DFT results

Q: What does DFT (r2SCAN) give for Ga3Pt2Mg4 (C2/m)?
A: The per-atom electron population of the occupied Pt(5d) states is 9.2, the Pt 5d-band center vs. EF (occupied states) is -4.02 eV, the per-atom electron population of the occupied Ga(4s) states is 1.4, the Ga 4s-band center vs. EF (occupied states) is -6.74 eV, the per-atom electron population of the occupied Ga(4p) states is 2.8 and the Ga 4p-band center vs. EF (occupied states) is -3.28 eV.

Task: estimate the r²SCAN shifted to the HSE06 gap result for Sc2CuTlS4 (Cmcm).
Answer: computed absorption onset energy minus bandgap 0.56 eV, threshold energy for direct absorption of 10 per micrometer 2.82 eV, α_dir(589 nm) 2.4 per μm and ideal solar conversion efficiency of a 0.5 micron thick PV cell without phonon-assisted absorption 18.2 %

Task: estimate the r²SCAN+rVV10 result for C12H13ClN2O3 (P21).
Answer: formation energy from the elements -0.09 eV per atom

Q: What does r²SCAN+rVV10 give for SnLa4As2Te (P2/m)?
A: The bare intraband plasma frequency ħω_p is 1.74 eV, the minimum principal-axis bare plasma energy ħω_p,min is 1.46 eV, the lowest plasmon excitation energy is 13.29 eV, the solar absorptance at zero transmittance is 63 %, the luminous transmittance of a 10 nm thick film is 44 % and the spectral extent of optical hyperbolicity is 0.00 eV.

Q: What does DFT (r2SCAN) give for RhNi4Y (Cmmm)?
A: The net spin moment is 0.36 μB/atom.

Q: What does r²SCAN+U+rVV10 give for Mn(H2PO4)2·4H2O (P-1)?
A: The ΔE_hull is 0.0 meV per atom and the mass per unit volume is 2.24 g cm⁻³.

Task: estimate the DFT (r2SCAN) result for Zn2Au8Cu (C2/m).
Answer: Cu-site Vzz -0.82 ×10²¹ V/m², η of the EFG at Cu 0.35, Cu quadrupolar coupling constant CQ (absolute value) 4.38 MHz, highest nuclear quadrupole resonance frequency of copper 2.24 MHz, Zn-site Vzz -1.90 ×10²¹ V/m² and η of the EFG at Zn 0.54

Task: estimate the r²SCAN+U result for gamma-Ti3O5.
Answer: mean Bader atomic volume of titanium 7.8 Å^3 and mean Bader atomic volume of oxygen 12.8 Å^3